First-principles data

We ran r²SCAN on neutral antisite antimony on the silicon sublattice in Y6Si2SbTe3 in P-1, triclinic (36-atom simulation cell, with respect to the elemental phases) and found that its E_f is -0.91 eV. We ran PBEsol on a neutral vacant boron site in ScRh3B in Pm-3m, cubic (35-atom simulation cell, with respect to the elemental phases) and found that its E_f is 0.97 eV. We ran r²SCAN on a neutral vacant thallium site (site 3 of 3) in Tl3TiOF5 in P1, triclinic (30-atom simulation cell, with respect to the elemental phases) and found that its E_f is 2.72 eV. When neutral antisite aluminum on the titanium sublattice (site 1 of 2) in Al4Ti3C6 in R-3m, rhombohedral (52-atom simulation cell, with respect to the elemental phases) is calculated with r²SCAN, the E_f is 3.32 eV. We ran MS0 on a neutral vacant titanium site in FeTi2O5 in P-1, triclinic (32-atom simulation cell, with respect to the elemental phases) (remark: doubtful: it includes the strain energy of another functional's geometry) and found that its E_f is 7.10 eV. When a neutral Fe-on-Cu antisite in FePt6Cu in Fm-3m (32-atom cell, from the pure elements) is calculated with PBEsol (remark: not the ground state), the E_f is -0.50 eV. We ran OFR2 on a neutral vacant arsenic site in Mg4Rh7As6 in Im-3m, cubic (34-atom simulation cell, with respect to the elemental phases) (remark: doubtful: it includes the strain energy of another functional's geometry) and found that its E_f is 2.11 eV. When a neutral vacant magnesium site in MgZnSiO4 in Pmc2_1, orthorhombic (28-atom simulation cell, with respect to the elemental phases) is calculated with PBEsol (remark: doubtful), the E_f is 7.00 eV. When a neutral vacant tantalum site (site 2 of 3) in TaMoC2 in P-6, hexagonal (36-atom simulation cell, with respect to the elemental phases) is calculated with optB88-vdW (remark: doubtful: it includes the strain energy of another functional's geometry), the E_f is 7.00 eV. We ran mBEEF on a neutral vacant oxygen site (next to 1 Ir) in Ba2IrO4 in I4/mmm, tetragonal (35-atom simulation cell, with respect to the elemental phases) (remark: doubtful: it includes the strain energy of another functional's geometry) and found that its E_f is 3.72 eV. When neutral antisite palladium on the magnesium sublattice (next to 4 Hf, 2 Mg and 8 Pd) in Mg3HfPd4 in I4/mmm, tetragonal (32-atom simulation cell, with respect to the elemental phases) is calculated with PBEsol, the E_f is 0.59 eV. We ran vdW-DF2 on a neutral vacant iridium site in IrCu2Al4 in Cmmm, orthorhombic (28-atom simulation cell, with respect to the elemental phases) (remark: doubtful: it includes the strain energy of another functional's geometry) and found that its E_f is 2.58 eV.